Computed values

Calculations on double perovskite Nd$_2$MgIrO$_6$ with r2SCAN yield a rigidity modulus of 67 GPa and an E of 178 GPa.

Calculations on a Cd$_2$Sn$_3$S$_4$(0001) slab in #166 with r2SCAN (remark: perhaps lowered by a distortion) yield a surface energy σ of 0.10 J/m².

Calculations on W$_2$Si$_2$O$_7$ in #12 with HSE06 yield a maximum magnetic moment on an individual atom of 0.94 μB and a saturation magnetic polarisation J$_s$ of 0.00 T.

Calculations on MoSi$_3$ in #2 with r2SCAN yield an E$_{form}$ of -0.22 eV/atom.

With r2SCAN+U, we obtain for VSi$_2$B$_2$O$_8$ in #147 a maximum magnetic moment on an individual atom of 2.37 μB, a saturation magnetic polarisation J$_s$ of 0.00 T and an energetic preference for ferromagnetism over the lowest-lying alternative ordering of -2 meV per magnetic atom.

With r2SCAN+U, we obtain for Cs$_{23}$Ba$_3$GdNi$_4$F$_{48}$ in #1 (remark: the magnetic order is undecided) a magnetic moment of 0.09 μ_B/atom.

With r2SCAN+U, we obtain for CuCd2O3 in P21/c a rigidity modulus of 50 GPa and an E of 135 GPa.

Calculations on ZrNbC2 in R-3m with r2SCAN yield a magnetic moment of 0.00 μ_B/atom.

Calculations on MgZrFe$_4$ in #216 with PBEsol yield a bulk elastic modulus of 160 GPa.

Calculations on W$_4$MnSi$_2$ in #46 with r2SCAN yield an average volume per atom of 14.2 Å³/atom.

With r2SCAN+rVV10, we obtain for magnesium selenite (MgSeO$_3$) in #62 an E$_{form}$ of -1.81 eV/atom. Measurements on MgSeO3 (phase not stated) find a formation enthalpy of -900.34 kJ/mol (298.15 K, solution calorimetry).

With r2SCAN, we obtain for Ga$_5$Ge$_2$ in #160 a ρ of 5.08 g/cm³, an energy relative to competing phases of 1 meV/atom and an atomization energy per atom of 3.13 eV/atom.

Calculations on Lu$_2$Co$_{15}$Ru$_2$ in #166 with PBEsol yield a magnetic moment of 1.21 μ_B/atom.

With r2SCAN, we obtain for NaCl-type lanthanum monoselenide a ρ of 6.35 g/cm³, an energy relative to competing phases of -113 meV/atom and a N(E$_F$) of 0.62 per eV per atom.

Calculations on Y$_5$C in #12 with r2SCAN yield a calculated VBM–CBM gap of 0.00 eV.

Calculations on Cu$_5$GaO$_4$ in #166 with r2SCAN yield a magnetic moment of 0.00 μ_B/atom.

With a study of an altermagnet's splitting in HSE06 (with r2SCAN's k-mesh correction), we obtain for Au$_2$ScCrS$_4$ in #15 (remark: from a coarse k-mesh) an average altermagnetic splitting ⟨ΔE⟩ from HSE06 of 0.027 eV.

With HSE06+D3, we obtain for PtGa$_2$SiS$_6$ in #84 a magnetic moment of 0.00 μ_B/atom.

With r2SCAN, we obtain for Ti$_5$Mn$_7$Sn$_4$ in #215 a bulk elastic modulus of 92 GPa.

Calculations on Co$_2$FeGe in #63 with r2SCAN yield a ρ of 8.75 g/cm³, an energy relative to competing phases of 44 meV/atom, an atomization energy per atom of 4.66 eV/atom and a N(E$_F$) of 0.19 per eV per atom.

Calculations on K2Ta3Br9 in C2/m with HSEsol yield a magnetic moment of 0.00 μ_B/atom.

With r2SCAN+rVV10, we obtain for MoMn$_7$As$_6$ in #12 an average volume per atom of 16.4 Å³/atom.

Calculations on Na$_2$AgCr$_2$O$_8$ in #12 with r2SCAN+U yield a bulk elastic modulus of 47 GPa.

With r2SCAN, we obtain for LaGa$_3$N$_4$ in #152 (no spin) a ρ of 6.44 g/cm³ and an atomization energy per atom of 4.74 eV/atom.

Calculations on Co$_2$GaB in #12 with r2SCAN yield a magnetic moment of 0.00 μ_B/atom.

With r2SCAN, we obtain for Sr$_3$WTe$_5$ in #47 an E$_{form}$ of -1.09 eV/atom.

With r2SCAN+rVV10, we obtain for Ag4MnSO3 in P-3m1 (remark: the magnetic order is undecided) a maximum magnetic moment on an individual atom of 3.89 μB, a saturation magnetic polarisation J$_s$ of 0.00 T, an absolute value of the spin polarization at E$_F$ of 0.00 % and an energetic preference for ferromagnetism over the lowest-lying alternative ordering of -1 meV per magnetic atom.

With r2SCAN, we obtain for Ag2HfIrO5 in P21 (remark: the magnetic order is undecided) a magnetic moment of 0.05 μ_B/atom.

With r2SCAN+rVV10, we obtain for ScVWO$_7$ in #12 an E$_{form}$ of -2.79 eV/atom.

With AFQMC on cohesion (against r2SCAN), we obtain for MgBe$_2$S$_3$ in #9 an AFQMC correction to the cohesive energy of 0.00 eV/atom.

Calculations on Ba4Mn2Ti2O11 in P42/mmc (transition: Néel) with HSE06 fit to orders, Monte Carlo yield a Néel temperature from HSE06 energy mapping of 89 K.

Calculations on HgNbSe$_3$ in #1 with r2SCAN+rVV10 yield a ρ of 6.70 g/cm³, an energy relative to competing phases of 51 meV/atom, an atomization energy per atom of 3.78 eV/atom and a N(E$_F$) of 0.21 per eV per atom.